Computed values

DFT-PBEsol run on BaSi6N8O [Imm2, #44], -3.6% biaxial strain in the (001) plane, other dimensions held finished: ε_s = 12.1
DFT-PBEsol run on SnCdK2S4 [I-42m, #121], +1.5% biaxial strain in the (110) plane finished: ε_s = 9.5
DFT-PBEsol run on BiInRb2Br4Cl2 [P1, #1] (remark: doubtful) finished: ε_s = 16.5
DFT-PBEsol run on silver orthothiophosphate [Pmn21, #31], +1% biaxial strain in the (100) plane (remark: doubtful) finished: ε_s = 10.2
DFT-PBEsol run on OI-hafnium(IV) oxide finished: ε_s = 21.4; vs observed: HfO2 (phase not stated): static permittivity = 24
DFT-r2SCAN run on MgNaAsO4 [I-4, #82] finished: ε_s = 4.8
DFT-r2SCAN run on AgZnAsSe4 [I-4] (remark: doubtful) finished: ε_s = 12.0
DFT-PBEsol run on Ga3AlP4 [I-42m] finished: ε_s = 12.1
DFT-r2SCAN run on InAcSe2 [P21/m, #11] finished: ε_s = 26.6
DFT-PBEsol run on rhombohedral double perovskite TaBiBa2O6, +1% biaxial strain in the (10-10) plane finished: ε_s = 85.6
DFT-PBEsol run on Ba2CN2Br2 [C2/m, #12], -1.5% biaxial strain in the (001) plane finished: ε_s = 8.1
DFT-PBEsol run on ordered Cd0.75Mg0.25Se0.25Te0.75 [Pmm2, #25] (remark: doubtful) finished: ε_s = 10.6
DFT-r2SCAN run on Ga2ZnSeS3 [Cm, #8] finished: ε_s = 9.0
DFT-r2SCAN run on PdCaAs2O6 [R3, #146] finished: ε_s = 7.8
DFT-PBEsol run on OsThH6 [R-3m, #166], at 4 GPa finished: ε_s = 36.7
DFT-PBEsol run on ordered Hf0.5Zr0.5GeO4 [I-4m2, #119], +3% biaxial strain in the (100) plane finished: ε_s = 17.8